r²SCAN run on orthorhombic Zn4SiN4 (Pbca) finished: formation energy = -0.4 eV per atom
r²SCAN run on hexagonal intermetallic CoNi7 (P-6m2) finished: volume = 11 Å³ per atom
r²SCAN run on monoclinic PdZrO3 (palladium zirconium oxide) (P21/m) finished: formation energy = -2.1 eV per atom
the learned potential PET-MAD, at its own relaxed structure and not DFT's run on hexagonal W2N3 (ditungsten trinitride) (P63/mmc) finished: volume in a learned potential, at its own relaxed structure = 11.85 Å³ per atom, formation energy in a learned potential, at its own relaxed structures = -0.186 eV per atom, energy above rivals in a learned potential, at its own relaxed structures = 303 meV per atom
G0W0@HSE06 run on Ruddlesden-Popper Ba2SnO4 (I4/mmm) finished: least direct gap by G0W0 from HSE06 = 5.61 eV, excess of the least direct gap over the band gap by G0W0 from HSE06 = 0.33 eV
r²SCAN run on trigonal intermetallic VPt2Al3 (P-3m1) finished: volume = 16 Å³ per atom
r²SCAN run on rhombohedral Co4GaGe3 (cobalt gallium germanide) (R3) finished: formation energy = -0.1 eV per atom
r²SCAN run on GdBiO3 (P63/mmc) finished: density = 8.25 g/cm³, energy above competing phases = 179 meV/atom, cohesive energy = 5.32 eV/atom
r2SCAN+U run on monoclinic TaV2O6 (tantalum vanadium oxide) (Pc) finished: magnetic moment = 0.3 μB per atom
HSE06 run on trigonal MoMn6Co2Ni6O24 (P-3) finished: Young's modulus in HSE06 = 308 GPa, shear modulus in HSE06 = 121 GPa, bulk modulus in HSE06 = 223 GPa, Young's modulus along the stiffest direction = 325 GPa
PBEsol run on orthorhombic CoRhAs (cobalt rhodium arsenide) (Pnma), (100) slab finished: surface energy = 1.2 J/m²
r²SCAN run on triclinic GeNbO4 (P1) finished: calculated band gap = 2.7 eV
HSE06 run on SrMo6Se5S (Pm) finished: calculated band gap = 0.1 eV
r2SCAN+U+rVV10 run on NiCrF7 (I4/m) (remark: the magnetic order is undecided) finished: largest atomic moment = 1.44 μB, magnetisation = 0.34 T, size of the spin polarisation at Fermi level = 100 %, lead of parallel spins over the best other order = 0.6 meV per magnetic atom
r2SCAN+rVV10 run on Au6AlP3 (P-4m2) finished: magnetic moment = 0.0 μB per atom
r²SCAN run on rhombohedral Ga2IrO5 (gallium iridium oxide) (R-3m) finished: density = 6.68 g/cm³, energy above competing phases = 254 meV/atom, cohesive energy = 4.78 eV/atom, states at Fermi level = 0.34 per eV per atom